First-principles data

HSE06 on r²SCAN geometries predicts that a Ga atom (neighbours O at 1.81, 1.82, 1.85 and 1.91 Å; nearest metal Zn at 3.08 Å; 3.66 Å from the defect) at an O vacancy (charge +1; the missing O was bonded to 1 Ga and 2 Zn; nearest metals Zn at 1.5 Å, Ga at 2.0 Å, Zn at 2.8 Å, Ga at 3.0 Å and Zn at 3.1 Å) in amorphous Ga-Zn oxide (Ga:Zn = 2:1) (remark: not checked against measurements; a learned potential made the glass; this method's Ga and In couplings were 30 to 70% too small in two measured radicals; the isotropic part lacks core polarization; this form is never the stable one in HSE06) has an isotropic ⁶⁹Ga hyperfine coupling of 42.1 MHz, a principal ⁶⁹Ga hyperfine value (smallest in size) of 39.7 MHz, a principal ⁶⁹Ga hyperfine value (middle in size) of 40.0 MHz and a principal ⁶⁹Ga hyperfine value (largest in size) of 46.7 MHz.
r²SCAN gives a Ga atom (neighbours O at 1.81, 1.83, 1.87 and 1.90 Å; nearest metal Zn at 3.04 Å; 4.14 Å from the defect) at an O vacancy (charge +1; the missing O was bonded to 1 In, 1 Ga and 1 Zn; nearest metals Ga at 1.7 Å, Zn at 2.0 Å, In at 2.5 Å, Ga at 3.1 Å and In at 3.4 Å) in amorphous 1:3:2 indium-gallium-zinc oxide (remark: not checked against measurements; a learned potential made the glass; this method's Ga and In couplings were 30 to 70% too small in two measured radicals; the isotropic part lacks core polarization; this form is never the stable one in HSE06) an isotropic ⁶⁹Ga hyperfine coupling of 57.3 MHz, a principal ⁶⁹Ga hyperfine value (smallest in size) of 53.1 MHz, a principal ⁶⁹Ga hyperfine value (middle in size) of 53.4 MHz and a principal ⁶⁹Ga hyperfine value (largest in size) of 65.3 MHz.
LAK on r²SCAN geometries gives a Ga atom (neighbours O at 1.86, 1.89, 2.01 and 2.27 Å; nearest metal Zn at 3.00 Å; 1.81 Å from the defect) with the most spin in its sphere at an O vacancy holding one H (charge 0; as H on metal; the missing O was bonded to 2 Ga and 1 Zn; nearest metals Ga at 1.8 Å, Ga at 2.0 Å, Zn at 2.1 Å, Ga at 2.9 Å and Ga at 3.6 Å) in amorphous 1:4:1 indium-gallium-zinc oxide (remark: not checked against measurements; a learned potential made the glass; it may ionize in a larger cell; the isotropic part lacks core polarization; this form is never the stable one in HSE06) an isotropic ⁶⁹Ga hyperfine coupling of 4015 MHz, a principal ⁶⁹Ga hyperfine value (smallest in size) of 3944 MHz, a principal ⁶⁹Ga hyperfine value (middle in size) of 3948 MHz and a principal ⁶⁹Ga hyperfine value (largest in size) of 4153 MHz.
HSE06 on r²SCAN geometries gives a Ga atom (neighbours O at 1.87, 1.90, 1.97, 2.02 and 2.07 Å; nearest metal Ga at 2.96 Å; 4.14 Å from the defect) at an O vacancy (charge +1; the missing O was bonded to 3 Ga; nearest metals Ga at 1.7 Å, Ga at 2.0 Å, Ga at 2.3 Å, Ga at 3.1 Å and Ga at 3.2 Å) in Ga₂O₃ in the amorphous state (remark: not checked against measurements; a learned potential made the glass; this method's Ga and In couplings were 30 to 70% too small in two measured radicals; the isotropic part lacks core polarization; this form is never the stable one in HSE06) an isotropic ⁶⁹Ga hyperfine coupling of 61.4 MHz, a principal ⁶⁹Ga hyperfine value (smallest in size) of 59.6 MHz, a principal ⁶⁹Ga hyperfine value (middle in size) of 59.7 MHz and a principal ⁶⁹Ga hyperfine value (largest in size) of 65.1 MHz.
LAK on r²SCAN geometries predicts that a Ga atom (neighbours O at 1.81, 1.82 and 1.83 Å; nearest metal In at 3.14 Å; 1.89 Å from the defect) at an O vacancy (charge +1; the missing O was bonded to 2 In and 1 Ga; nearest metals Ga at 1.9 Å, In at 2.0 Å, In at 2.5 Å, Ga at 3.3 Å and In at 3.7 Å) in low-density a-InGaZnO₄ (ρ = 4.75 g/cm³) (remark: not checked against measurements; a learned potential made the glass; the isotropic part lacks core polarization; this form is never the stable one in HSE06) has an isotropic ⁶⁹Ga hyperfine coupling of 470 MHz, a principal ⁶⁹Ga hyperfine value (smallest in size) of 426 MHz, a principal ⁶⁹Ga hyperfine value (middle in size) of 427 MHz and a principal ⁶⁹Ga hyperfine value (largest in size) of 555 MHz.
HSE06 on r²SCAN geometries predicts that a Ga atom (neighbours O at 1.81, 1.84, 1.85 and 1.91 Å; H at 2.04 Å; nearest metal Zn at 3.04 Å; 2.04 Å from the defect) at interstitial H (charge 0; as H on metal; nearest metals Ga at 2.0 Å, Ga at 2.1 Å, Ga at 2.3 Å, Ga at 2.5 Å and Ga at 3.0 Å) in amorphous Ga-Zn oxide (Ga:Zn = 5:1) (remark: a learned potential made the glass; this method's Ga and In couplings were 30 to 70% too small in two measured radicals; the isotropic part lacks core polarization; this form is never the stable one in HSE06) has an isotropic ⁶⁹Ga hyperfine coupling of -131 MHz, a principal ⁶⁹Ga hyperfine value (smallest in size) of -121 MHz, a principal ⁶⁹Ga hyperfine value (middle in size) of -134 MHz and a principal ⁶⁹Ga hyperfine value (largest in size) of -137 MHz.
LAK on r²SCAN geometries predicts that a Ga atom (neighbours O at 1.84, 1.84, 1.85 and 1.87 Å; nearest metal Zn at 2.95 Å; 2.94 Å from the defect) at interstitial H (charge 0; as H on metal; nearest metals Zn at 1.8 Å, Zn at 1.8 Å, Ga at 2.9 Å, Ga at 2.9 Å and Zn at 3.2 Å) in amorphous 1:3:6 indium-gallium-zinc oxide (remark: a learned potential made the glass; the structure isn't a minimum in HSE06; the isotropic part lacks core polarization; this form is never the stable one in HSE06) has an isotropic ⁶⁹Ga hyperfine coupling of -46.4 MHz, a principal ⁶⁹Ga hyperfine value (smallest in size) of -44.4 MHz, a principal ⁶⁹Ga hyperfine value (middle in size) of -46.7 MHz and a principal ⁶⁹Ga hyperfine value (largest in size) of -48.1 MHz.
LAK on r²SCAN geometries gives a Ga atom (neighbours O at 1.81, 1.94, 1.94 and 2.07 Å; nearest metal Ga at 2.91 Å; 2.08 Å from the defect) at an O vacancy (charge +1; the missing O was bonded to 3 Ga; nearest metals Ga at 2.0 Å, Ga at 2.1 Å, Ga at 2.4 Å, Ga at 2.8 Å and Ga at 3.3 Å) in a-In-Ga-O (cation ratio In:Ga = 1:2) (remark: not checked against measurements; a learned potential made the glass; the isotropic part lacks core polarization; this form is never the stable one in HSE06) an isotropic ⁶⁹Ga hyperfine coupling of 575 MHz, a principal ⁶⁹Ga hyperfine value (smallest in size) of 552 MHz, a principal ⁶⁹Ga hyperfine value (middle in size) of 554 MHz and a principal ⁶⁹Ga hyperfine value (largest in size) of 618 MHz.
LAK on r²SCAN geometries gives a Ga atom (neighbours O at 1.83, 1.91 and 1.93 Å; nearest metal Ga at 3.02 Å; 2.03 Å from the defect) with the most spin in its sphere at an O vacancy holding one H (charge 0; as H on metal; the missing O was bonded to 1 Ga and 3 Zn; nearest metals Ga at 2.0 Å, Zn at 2.0 Å, Zn at 2.3 Å, Zn at 2.6 Å and Ga at 3.5 Å) in a-Ga-Zn-O (cation ratio Ga:Zn = 1:2) (remark: not checked against measurements; a learned potential made the glass; the isotropic part lacks core polarization; this form is never the stable one in HSE06) an isotropic ⁶⁹Ga hyperfine coupling of 3280 MHz, a principal ⁶⁹Ga hyperfine value (smallest in size) of 3205 MHz, a principal ⁶⁹Ga hyperfine value (middle in size) of 3206 MHz and a principal ⁶⁹Ga hyperfine value (largest in size) of 3431 MHz.
LAK on r²SCAN geometries gives a Ga atom (neighbours O at 1.87, 1.89, 1.91 and 1.94 Å; nearest metal Zn at 3.16 Å; 1.93 Å from the defect) at an O vacancy (charge +1; the missing O was bonded to 2 Ga and 2 Zn; nearest metals Ga at 1.8 Å, Ga at 1.9 Å, Zn at 2.5 Å, Zn at 2.7 Å and Zn at 3.3 Å) in amorphous 1:1:4 indium-gallium-zinc oxide (remark: not checked against measurements; a learned potential made the glass; it may ionize in a larger cell; the isotropic part lacks core polarization; this form is never the stable one in HSE06) an isotropic ⁶⁹Ga hyperfine coupling of 139 MHz, a principal ⁶⁹Ga hyperfine value (smallest in size) of 132 MHz, a principal ⁶⁹Ga hyperfine value (middle in size) of 132 MHz and a principal ⁶⁹Ga hyperfine value (largest in size) of 154 MHz.
r²SCAN predicts that a Ga atom (neighbours O at 1.78, 1.80 and 1.81 Å; nearest metal In at 2.99 Å; 1.8 Å from the defect) at an O vacancy (charge +1; the missing O was bonded to 1 In and 2 Ga; nearest metals Ga at 1.8 Å, Ga at 1.8 Å, In at 2.3 Å, Zn at 3.1 Å and Ga at 3.4 Å) in amorphous 1:1:2 indium-gallium-zinc oxide (remark: not checked against measurements; a learned potential made the glass; this method's Ga and In couplings were 30 to 70% too small in two measured radicals; the isotropic part lacks core polarization; this form is never the stable one in HSE06) has an isotropic ⁶⁹Ga hyperfine coupling of 422 MHz, a principal ⁶⁹Ga hyperfine value (smallest in size) of 379 MHz, a principal ⁶⁹Ga hyperfine value (middle in size) of 382 MHz and a principal ⁶⁹Ga hyperfine value (largest in size) of 504 MHz.
HSE06 on r²SCAN geometries predicts that a Ga atom (neighbours O at 1.81, 1.83, 1.88 and 1.92 Å; nearest metal Zn at 3.16 Å; 4.95 Å from the defect) at an O vacancy (charge +1; the missing O was bonded to 1 Ga and 3 Zn; nearest metals Zn at 1.4 Å, Zn at 2.1 Å, Zn at 2.2 Å, Ga at 2.3 Å and Zn at 3.4 Å) in amorphous Ga-Zn oxide (Ga:Zn = 1:5) (remark: not checked against measurements; a learned potential made the glass; this method's Ga and In couplings were 30 to 70% too small in two measured radicals; the isotropic part lacks core polarization; this form is never the stable one in HSE06) has an isotropic ⁶⁹Ga hyperfine coupling of 41.5 MHz, a principal ⁶⁹Ga hyperfine value (smallest in size) of 39.1 MHz, a principal ⁶⁹Ga hyperfine value (middle in size) of 39.3 MHz and a principal ⁶⁹Ga hyperfine value (largest in size) of 46.0 MHz.
LAK on r²SCAN geometries predicts that a Ga atom (neighbours O at 1.88, 1.88 and 1.89 Å; nearest metal Zn at 2.94 Å; 1.81 Å from the defect) with the most spin in its sphere at an O vacancy (charge +1; the missing O was bonded to 2 Ga and 1 Zn; nearest metals Ga at 1.8 Å, Zn at 2.5 Å, Ga at 2.7 Å, Zn at 3.6 Å and Ga at 3.7 Å) in amorphous Ga-Zn oxide (Ga:Zn = 1:1) (remark: not checked against measurements; a learned potential made the glass; the isotropic part lacks core polarization; this form is never the stable one in HSE06) has an isotropic ⁶⁹Ga hyperfine coupling of 3550 MHz, a principal ⁶⁹Ga hyperfine value (smallest in size) of 3466 MHz, a principal ⁶⁹Ga hyperfine value (middle in size) of 3467 MHz and a principal ⁶⁹Ga hyperfine value (largest in size) of 3715 MHz.
LAK on r²SCAN geometries gives a Ga atom (neighbours O at 1.86, 1.97 and 1.99 Å; nearest metal Zn at 3.16 Å; 1.67 Å from the defect) with the most spin in its sphere at an O vacancy (charge +1; the missing O was bonded to 3 Ga; nearest metals Ga at 1.7 Å, Ga at 2.7 Å, Ga at 3.2 Å, Zn at 3.3 Å and Zn at 3.4 Å) in amorphous In-Ga-Zn oxide (In:Ga:Zn = 1:2:1) (remark: not checked against measurements; a learned potential made the glass; the isotropic part lacks core polarization; this form is never the stable one in HSE06) an isotropic ⁶⁹Ga hyperfine coupling of 3916 MHz, a principal ⁶⁹Ga hyperfine value (smallest in size) of 3843 MHz, a principal ⁶⁹Ga hyperfine value (middle in size) of 3844 MHz and a principal ⁶⁹Ga hyperfine value (largest in size) of 4062 MHz.
LAK on r²SCAN geometries predicts that a Ga atom (neighbours O at 1.82, 1.86 and 1.87 Å; nearest metal Zn at 2.63 Å; 1.84 Å from the defect) with the most spin in its sphere at an O vacancy (charge +1; the missing O was bonded to 2 In, 1 Ga and 1 Zn; nearest metals Ga at 1.8 Å, Zn at 2.0 Å, In at 2.5 Å, In at 3.0 Å and Ga at 3.5 Å) in amorphous 5:1:3 indium-gallium-zinc oxide (remark: not checked against measurements; a learned potential made the glass; the isotropic part lacks core polarization; this form is never the stable one in HSE06) has an isotropic ⁶⁹Ga hyperfine coupling of 1380 MHz, a principal ⁶⁹Ga hyperfine value (smallest in size) of 1302 MHz, a principal ⁶⁹Ga hyperfine value (middle in size) of 1303 MHz and a principal ⁶⁹Ga hyperfine value (largest in size) of 1534 MHz.
LAK on r²SCAN geometries predicts that a Ga atom (neighbours O at 1.80, 1.83, 1.89 and 1.93 Å; nearest metal Ga at 3.06 Å; 4.47 Å from the defect) at interstitial H (charge 0; as H on metal; nearest metals Ga at 2.2 Å, In at 2.8 Å, Ga at 2.8 Å, Ga at 3.0 Å and Ga at 3.1 Å) in amorphous In-Ga oxide (In:Ga = 1:5) (remark: a learned potential made the glass; the structure isn't a minimum in HSE06; the isotropic part lacks core polarization; this form is never the stable one in HSE06) has an isotropic ⁶⁹Ga hyperfine coupling of 16.2 MHz, a principal ⁶⁹Ga hyperfine value (smallest in size) of 13.5 MHz, a principal ⁶⁹Ga hyperfine value (middle in size) of 13.8 MHz and a principal ⁶⁹Ga hyperfine value (largest in size) of 21.2 MHz.